Computed values

CuZrF6(001) (C2/m), slab thickness = 12.4 Å by r2SCAN+D3(BJ)-ATM → CBM depth below vacuum 7.16 eV
K2MoO2S2 (C2/c), (001) surface, 12.3 Å film by vdW-DF2 → CBM depth below vacuum 3.81 eV
Al4N2PAs (P3m1), (11-20) surface, 8.8 Å film by DFT (LDA) → CBM depth below vacuum 3.92 eV
Bi2Sb2S3Te3 (Pm), 2D slab, 1-layer slab by HSEsol+SOC → CBM depth below vacuum 5.03 eV
BaMg2FeH8(10-10) (P-3m1), slab thickness = 3.9 Å by hybrid DFT (HSE06) → CBM depth below vacuum 1.48 eV
Ge4SeTe3(010) (P2/c), slab thickness = 16.5 Å by DFT (PBEsol) → CBM depth below vacuum 3.97 eV
CaO3, film, in (010) orientation,, approximately 9 Å thick by DFT (r2SCAN) → CBM depth below vacuum 2.32 eV
Na2CdGeO4(100) (I-4), slab thickness = 12.8 Å by DFT (LDA) → CBM depth below vacuum 4.71 eV
CsRb4Br5(110) (I4/mmm), slab thickness = 3.5 Å by hybrid DFT (HSE06) → CBM depth below vacuum 1.26 eV
LaInO3 (P21/m), (010) surface, 8.2 Å film by r2SCAN+SOC → CBM depth below vacuum 2.41 eV
RbO4Br(100) (Pnma), slab thickness = 9.4 Å by MGGAC → CBM depth below vacuum 2.71 eV
PdTl2Cl6 (Fm-3m), (111) surface, 11.2 Å film by DFT (r2SCAN) → CBM depth below vacuum 5.93 eV
Ge2SSe, sheet by DFT (PBEsol) → CBM depth below vacuum 3.40 eV
Cd4HgSSe4(100) (Imm2), slab thickness = 4.3 Å by BLYP → CBM depth below vacuum 3.61 eV
Na2AgCl3(010) (Immm), slab thickness = 11.1 Å by DFT (PBEsol) → CBM depth below vacuum 2.77 eV
Ca2MnBr6, neutral Mn_{Ca} center in a sheet, 27 atoms per supercell by r2SCAN+rVV10 → CBM depth below vacuum 3.67 eV
RbIF, film, in (101) orientation,, around 8 Å in thickness, indices relative to the ordered structure's axes by DFT (LDA) → CBM depth below vacuum 2.97 eV
Cd4HgSeTe4(010) (Cm), slab thickness = 4.5 Å by DFT (PBEsol) → CBM depth below vacuum 3.54 eV
USb2O6 (C2/m), sheet, 2 layers by r2SCAN+D3(BJ) → CBM depth below vacuum 4.32 eV
HgZn3SSe3(010) (Cm), slab thickness = 4.0 Å by DFT (r2SCAN) → CBM depth below vacuum 3.61 eV
MgMn2F6(0001) (R-3), slab thickness = 10.1 Å by DFT (PBEsol) → CBM depth below vacuum 3.37 eV
Hf2ZrSnS8 (C2/m), 2D slab, 3-layer-thick film by DFT (LDA) → CBM depth below vacuum 5.83 eV
orthorhombic GdAlO3(100), slab thickness = 10.6 Å by hybrid DFT (HSE06) → CBM depth below vacuum 2.34 eV
Sn2PtS4Se2, neutral V_{Sn} center (next to 3 S and 3 Se) in a sheet, 27 atoms per supercell by r2SCAN+SOC (remark: doubtful) → CBM depth below vacuum 5.35 eV